With rev-vdW-DF2//r2SCAN+rVV10, we obtain for the reaction Al(C2H5)* + F* + Zn(C2H5)2(g) → Al(C2H5)2* + ZnF(C2H5)(g) at a top Al atom (originally bonded to 3 O and 3 F) on fluorinated α-Al2O3(0001), with 15.3 F per nm² (1.37 nm² cell) (remark: not checked against measurements) a reaction energy ΔE for taking up the ligand of 2.16 eV. With HSE06-D3(BJ)//r2SCAN+rVV10, we obtain for the reaction Hf* + F* + CH3COOH(g) → Hf(CH3COO)* + HF(g) at a top Hf atom (originally bonded to 6 F) on HfF4(100) (1.52 nm² cell) (remark: not checked against measurements) a reaction energy ΔE for taking up the ligand of -0.79 eV. Calculations on the reaction Hf(NH3)* + NH3(g) → Hf(NH3)2* at a top Hf atom (originally bonded to 6 F) on (100) HfF4 (1.52 nm² cell) with HSE06-D3(BJ)//r2SCAN+rVV10 (remark: not checked against measurements) yield a reaction energy ΔE for taking up the ligand of -1.06 eV. Calculations on the reaction Zr(OiPr)* + F* + iPrOH(g) → Zr(OiPr)2* + HF(g) at a top Zr atom (originally bonded to 6 F) on β-ZrF4 (100) surface (1.54 nm² cell) with RPBE//r2SCAN+rVV10 (remark: not checked against measurements; a state may be metastable) yield a reaction energy ΔE for taking up the ligand of 1.00 eV. Calculations on the reaction Hf* + NMe3(g) → Hf(NMe3)* at a top Hf atom (originally bonded to 4 O and 3 Cl) on Cl-terminated (-111) surface of monoclinic HfO2 with 9.2 Cl atoms per nm² (1.31 nm² cell) with RPBE//r2SCAN+rVV10 (remark: not checked against measurements; includes the strain of a crowded layer; may include a rearrangement of the surface) yield a reaction energy ΔE for taking up the ligand of -2.63 eV. With ωB97M-V//r2SCAN+rVV10, we obtain for the reaction Ga* + F* + HNMe2(g) → Ga(NMe2)* + HF(g) at a top Ga atom (originally bonded to 3 F and 2 O) on fluorinated (010)-oriented beta-phase Ga2O3, fluorine areal density 11.6×10¹⁴ cm⁻² (1.37 nm² cell) (remark: not checked against measurements; the surface is metastable, as it has a lower form) a reaction energy ΔE for taking up the ligand of -0.54 eV. Calculations on the reaction Hf* + F* + HCl(g) → HfCl* + HF(g) at a top Hf atom (originally bonded to 6 F) on amorphous-phase HfOF2 (1.39 nm² cell) with r2SCAN+rVV10 (remark: not checked against measurements; one site of one small amorphous model) yield a reaction energy ΔE for taking up the ligand of 0.26 eV. With rev-vdW-DF2//r2SCAN+rVV10, we obtain for the reaction In(CO)* + CO(g) → In(CO)2* at a top In atom (originally bonded to 6 F) on (01-12) InF3 (1.17 nm² cell) (remark: not checked against measurements; a state may be metastable) a reaction energy ΔE for taking up the ligand of 0.95 eV. With ωB97M-V//r2SCAN+rVV10, we obtain for the reaction Al* + NH3(g) → Al(NH3)* at the added Al atom (originally bonded to 5 F) on α-AlF3(01-12) with an added AlF3 monomer (1.92 nm² cell) (remark: not checked against measurements; a state may be metastable) a reaction energy ΔE for taking up the ligand of -1.09 eV. With ωB97M-V//r2SCAN+rVV10, we obtain for the reaction ZrH3* + F* + H2(g) → ZrH4* + HF(g) at a top Zr atom (originally bonded to already come out onto the surface, 6.4 Å from its site, and has 6 F) on fluorinated m-ZrO2(-111) with 18.0 F/nm² (in a rebuilt form of the surface, 1.33 nm² cell) (remark: not checked against measurements; includes a rearrangement of the surface; the surface has many rebuilt forms, and lower ones may exist; the surface is metastable, as it has a lower form) a reaction energy ΔE for taking up the ligand of 1.98 eV. With r2SCAN+rVV10, we obtain for the reaction Mn(CO)* + CO(g) → Mn(CO)2* at a top Mn atom (originally bonded to 5 Cl) on (10-14) MnCl2 (1.58 nm² cell) (remark: not checked against measurements; a state may be metastable) a reaction energy ΔE for taking up the ligand of 0.22 eV. With r2SCAN+rVV10, we obtain for the reaction Al* + F* + C2H6(g) → Al(C2H5)* + HF(g) at a top Al atom (originally bonded to 4 F and 2 O) on amorphous-phase AlOF (in a rebuilt form of the surface, 1.39 nm² cell) (remark: not checked against measurements; one site of one small amorphous model) a reaction energy ΔE for taking up the ligand of 2.21 eV. Calculations on the reaction Sn* + F* + SiI4(g) → SnI* + SiFI3(g) at a top Sn atom (originally bonded to 6 F) on (001) SnF4 (1.65 nm² cell) with RPBE//r2SCAN+rVV10 (remark: not checked against measurements) yield a reaction energy ΔE for taking up the ligand of -0.96 eV. With ωB97M-V//r2SCAN+rVV10, we obtain for the reaction In(CH3COO)* + CH3COOH(g) → In(CH3COO)2* + H* (on O) at a top In atom (originally bonded to 5 O) on clean In2O3(111), bixbyite (D5_3) structure (1.78 nm² cell) (remark: not checked against measurements; a state may be metastable) a reaction energy ΔE for taking up the ligand of -1.09 eV.